Simulation summary

Be31 O32 Zn1 (P4̄m2, tetragonal) / DFT-r2SCAN / κL along a at 300 K (BTE, r2SCAN): 76.86 W m⁻¹ K⁻¹ / lattice thermal conductivity along the b axis at 300 K (BTE, r2SCAN): 76.86 W m⁻¹ K⁻¹ / r2SCAN BTE lattice thermal conductivity along c at 300 K: 161.49 W m⁻¹ K⁻¹ / phonon mean-free-path at a normalised accumulated thermal conductivity of 0.5 at 300 K (Peierls–Boltzmann equation, r²SCAN): 64.4 nm / lattice contribution to the thermal conductivity at 300 K (directional average, single isotope per element, r2SCAN + BTE): 108.50 W m⁻¹ K⁻¹ / four-phonon scattering fraction for heat-carrying modes at 300 K from the Boltzmann transport equation with r2SCAN: 3.4 %
ordered W₀.₂₅Mo₀.₇₅S₂ (Pmmn, orthorhombic) / r²SCAN+rVV10 / κL along a at 300 K (BTE, r2SCAN): 3.65 W m⁻¹ K⁻¹ / lattice thermal conductivity along the b axis at 300 K (BTE, r2SCAN): 66.71 W m⁻¹ K⁻¹ / r2SCAN BTE lattice thermal conductivity along c at 300 K: 69.81 W m⁻¹ K⁻¹ / phonon mean-free-path at a normalised accumulated thermal conductivity of 0.5 at 300 K (Peierls–Boltzmann equation, r²SCAN): 165.5 nm / lattice contribution to the thermal conductivity at 300 K (directional average, single isotope per element, r2SCAN + BTE): 52.24 W m⁻¹ K⁻¹ / four-phonon scattering fraction for heat-carrying modes at 300 K from the Boltzmann transport equation with r2SCAN: 1.6 %
YTa3N6 (P21/m) / DFT-r2SCAN / κL along a at 300 K (BTE, r2SCAN): 1.77 W m⁻¹ K⁻¹ / lattice thermal conductivity along the b axis at 300 K (BTE, r2SCAN): 4.87 W m⁻¹ K⁻¹ / r2SCAN BTE lattice thermal conductivity along c at 300 K: 1.54 W m⁻¹ K⁻¹ / phonon mean-free-path at a normalised accumulated thermal conductivity of 0.5 at 300 K (Peierls–Boltzmann equation, r²SCAN): 3.1 nm / lattice contribution to the thermal conductivity at 300 K (directional average, single isotope per element, r2SCAN + BTE): 2.73 W m⁻¹ K⁻¹ / four-phonon scattering fraction for heat-carrying modes at 300 K from the Boltzmann transport equation with r2SCAN: 14.2 %
scheelite-type LuVO₄ (I4₁/a, tetragonal) / DFT-r2SCAN / κL along a at 300 K (BTE, r2SCAN): 6.74 W m⁻¹ K⁻¹ / lattice thermal conductivity along the b axis at 300 K (BTE, r2SCAN): 6.74 W m⁻¹ K⁻¹ / r2SCAN BTE lattice thermal conductivity along c at 300 K: 5.43 W m⁻¹ K⁻¹ / phonon mean-free-path at a normalised accumulated thermal conductivity of 0.5 at 300 K (Peierls–Boltzmann equation, r²SCAN): 34.3 nm / lattice contribution to the thermal conductivity at 300 K (directional average, single isotope per element, r2SCAN + BTE): 6.31 W m⁻¹ K⁻¹ / four-phonon scattering fraction for heat-carrying modes at 300 K from the Boltzmann transport equation with r2SCAN: 2.7 % [measured: LuVO4 (I41/amd): thermal conductivity = 8 W/(m K) (single crystal, along c, undoped, approximate literature average)]
ordered Ga₀.₅Al₀.₅N (P3m1, trigonal) / DFT-r2SCAN / κL along a at 300 K (BTE, r2SCAN): 213.18 W m⁻¹ K⁻¹ / lattice thermal conductivity along the b axis at 300 K (BTE, r2SCAN): 213.18 W m⁻¹ K⁻¹ / r2SCAN BTE lattice thermal conductivity along c at 300 K: 132.79 W m⁻¹ K⁻¹ / phonon mean-free-path at a normalised accumulated thermal conductivity of 0.5 at 300 K (Peierls–Boltzmann equation, r²SCAN): 526.7 nm / lattice contribution to the thermal conductivity at 300 K (directional average, single isotope per element, r2SCAN + BTE): 199.84 W m⁻¹ K⁻¹ / four-phonon scattering fraction for heat-carrying modes at 300 K from the Boltzmann transport equation with r2SCAN: 3.0 %
Sc2Ti2O7 (C2/m) / DFT-r2SCAN / κL along a at 300 K (BTE, r2SCAN): 7.58 W m⁻¹ K⁻¹ / lattice thermal conductivity along the b axis at 300 K (BTE, r2SCAN): 6.42 W m⁻¹ K⁻¹ / r2SCAN BTE lattice thermal conductivity along c at 300 K: 6.62 W m⁻¹ K⁻¹ / phonon mean-free-path at a normalised accumulated thermal conductivity of 0.5 at 300 K (Peierls–Boltzmann equation, r²SCAN): 42.9 nm / lattice contribution to the thermal conductivity at 300 K (directional average, single isotope per element, r2SCAN + BTE): 6.88 W m⁻¹ K⁻¹ / four-phonon scattering fraction for heat-carrying modes at 300 K from the Boltzmann transport equation with r2SCAN: 13.0 %
Ag1 As5 Ga2 Si2 (P2₁, monoclinic) / DFT-r2SCAN / κL along a at 300 K (BTE, r2SCAN): 8.03 W m⁻¹ K⁻¹ / lattice thermal conductivity along the b axis at 300 K (BTE, r2SCAN): 9.80 W m⁻¹ K⁻¹ / r2SCAN BTE lattice thermal conductivity along c at 300 K: 7.94 W m⁻¹ K⁻¹ / phonon mean-free-path at a normalised accumulated thermal conductivity of 0.5 at 300 K (Peierls–Boltzmann equation, r²SCAN): 351.6 nm / lattice contribution to the thermal conductivity at 300 K (directional average, single isotope per element, r2SCAN + BTE): 8.64 W m⁻¹ K⁻¹ / four-phonon scattering fraction for heat-carrying modes at 300 K from the Boltzmann transport equation with r2SCAN: 9.9 %
CsSnBi (Imm2) / DFT-r2SCAN / κL along a at 300 K (BTE, r2SCAN): 0.25 W m⁻¹ K⁻¹ / lattice thermal conductivity along the b axis at 300 K (BTE, r2SCAN): 0.25 W m⁻¹ K⁻¹ / r2SCAN BTE lattice thermal conductivity along c at 300 K: 0.24 W m⁻¹ K⁻¹ / phonon mean-free-path at a normalised accumulated thermal conductivity of 0.5 at 300 K (Peierls–Boltzmann equation, r²SCAN): 11.9 nm / lattice contribution to the thermal conductivity at 300 K (directional average, single isotope per element, r2SCAN + BTE): 0.25 W m⁻¹ K⁻¹ / four-phonon scattering fraction for heat-carrying modes at 300 K from the Boltzmann transport equation with r2SCAN: 15.0 %
Co2 Mg1 O4 (P4₁22, tetragonal) / DFT-r2SCAN (remark: without scattering by spins) / κL along a at 300 K (BTE, r2SCAN): 30.35 W m⁻¹ K⁻¹ / lattice thermal conductivity along the b axis at 300 K (BTE, r2SCAN): 30.35 W m⁻¹ K⁻¹ / r2SCAN BTE lattice thermal conductivity along c at 300 K: 31.98 W m⁻¹ K⁻¹ / lattice contribution to the thermal conductivity at 300 K (directional average, single isotope per element, r2SCAN + BTE): 31.16 W m⁻¹ K⁻¹ / lattice thermal conductivity along the most conductive direction at 300 K (BTE, r2SCAN): 31.98 W m⁻¹ K⁻¹
Ge1 Si5 (P3̄m1, trigonal) / r²SCAN+rVV10 / κL along a at 300 K (BTE, r2SCAN): 84.00 W m⁻¹ K⁻¹ / lattice thermal conductivity along the b axis at 300 K (BTE, r2SCAN): 84.00 W m⁻¹ K⁻¹ / r2SCAN BTE lattice thermal conductivity along c at 300 K: 41.65 W m⁻¹ K⁻¹ / phonon mean-free-path at a normalised accumulated thermal conductivity of 0.5 at 300 K (Peierls–Boltzmann equation, r²SCAN): 294.2 nm / lattice contribution to the thermal conductivity at 300 K (directional average, single isotope per element, r2SCAN + BTE): 77.74 W m⁻¹ K⁻¹ / four-phonon scattering fraction for heat-carrying modes at 300 K from the Boltzmann transport equation with r2SCAN: 7.0 %
N2 Sn1 Zn1 (Pmc2₁, orthorhombic) / DFT-r2SCAN / κL along a at 300 K (BTE, r2SCAN): 61.94 W m⁻¹ K⁻¹ / lattice thermal conductivity along the b axis at 300 K (BTE, r2SCAN): 47.48 W m⁻¹ K⁻¹ / r2SCAN BTE lattice thermal conductivity along c at 300 K: 51.95 W m⁻¹ K⁻¹ / phonon mean-free-path at a normalised accumulated thermal conductivity of 0.5 at 300 K (Peierls–Boltzmann equation, r²SCAN): 226.4 nm / lattice contribution to the thermal conductivity at 300 K (directional average, single isotope per element, r2SCAN + BTE): 63.32 W m⁻¹ K⁻¹ / four-phonon scattering fraction for heat-carrying modes at 300 K from the Boltzmann transport equation with r2SCAN: 5.8 %
KAg3Sn4Ge3Si3As12 (P1) / r²SCAN+rVV10 / κL along a at 300 K (BTE, r2SCAN): 0.90 W m⁻¹ K⁻¹ / phonon mean-free-path at a normalised accumulated thermal conductivity of 0.5 at 300 K (Peierls–Boltzmann equation, r²SCAN): 17.7 nm / lattice contribution to the thermal conductivity at 300 K (directional average, single isotope per element, r2SCAN + BTE): 0.83 W m⁻¹ K⁻¹ / four-phonon scattering fraction for heat-carrying modes at 300 K from the Boltzmann transport equation with r2SCAN: 20.8 % / lattice thermal conductivity along the most conductive direction at 300 K (BTE, r2SCAN): 0.90 W m⁻¹ K⁻¹
Sr3ScRhO6 (R-3c) / DFT-r2SCAN / κL along a at 300 K (BTE, r2SCAN): 5.32 W m⁻¹ K⁻¹ / lattice thermal conductivity along the b axis at 300 K (BTE, r2SCAN): 5.32 W m⁻¹ K⁻¹ / r2SCAN BTE lattice thermal conductivity along c at 300 K: 10.02 W m⁻¹ K⁻¹ / phonon mean-free-path at a normalised accumulated thermal conductivity of 0.5 at 300 K (Peierls–Boltzmann equation, r²SCAN): 21.6 nm / lattice contribution to the thermal conductivity at 300 K (directional average, single isotope per element, r2SCAN + BTE): 6.90 W m⁻¹ K⁻¹ / four-phonon scattering fraction for heat-carrying modes at 300 K from the Boltzmann transport equation with r2SCAN: 5.5 %
Dy6 O12 Re1 (P2₁/c, monoclinic) / DFT-r2SCAN (remark: without scattering by spins) / κL along a at 300 K (BTE, r2SCAN): 3.52 W m⁻¹ K⁻¹ / lattice thermal conductivity along the b axis at 300 K (BTE, r2SCAN): 4.43 W m⁻¹ K⁻¹ / r2SCAN BTE lattice thermal conductivity along c at 300 K: 3.24 W m⁻¹ K⁻¹ / lattice contribution to the thermal conductivity at 300 K (directional average, single isotope per element, r2SCAN + BTE): 3.68 W m⁻¹ K⁻¹ / lattice thermal conductivity along the most conductive direction at 300 K (BTE, r2SCAN): 4.43 W m⁻¹ K⁻¹
Al1 As1 Be1 Te1 (Pmn2₁, orthorhombic) / DFT-r2SCAN / κL along a at 300 K (BTE, r2SCAN): 49.47 W m⁻¹ K⁻¹ / lattice thermal conductivity along the b axis at 300 K (BTE, r2SCAN): 40.41 W m⁻¹ K⁻¹ / r2SCAN BTE lattice thermal conductivity along c at 300 K: 42.07 W m⁻¹ K⁻¹ / phonon mean-free-path at a normalised accumulated thermal conductivity of 0.5 at 300 K (Peierls–Boltzmann equation, r²SCAN): 187.9 nm / lattice contribution to the thermal conductivity at 300 K (directional average, single isotope per element, r2SCAN + BTE): 50.66 W m⁻¹ K⁻¹ / four-phonon scattering fraction for heat-carrying modes at 300 K from the Boltzmann transport equation with r2SCAN: 7.8 %
Bi1 O4 Y1 (P2/c, monoclinic) / DFT-r2SCAN / κL along a at 300 K (BTE, r2SCAN): 4.19 W m⁻¹ K⁻¹ / lattice thermal conductivity along the b axis at 300 K (BTE, r2SCAN): 2.71 W m⁻¹ K⁻¹ / r2SCAN BTE lattice thermal conductivity along c at 300 K: 3.72 W m⁻¹ K⁻¹ / phonon mean-free-path at a normalised accumulated thermal conductivity of 0.5 at 300 K (Peierls–Boltzmann equation, r²SCAN): 12.1 nm / lattice contribution to the thermal conductivity at 300 K (directional average, single isotope per element, r2SCAN + BTE): 3.56 W m⁻¹ K⁻¹ / four-phonon scattering fraction for heat-carrying modes at 300 K from the Boltzmann transport equation with r2SCAN: 6.6 %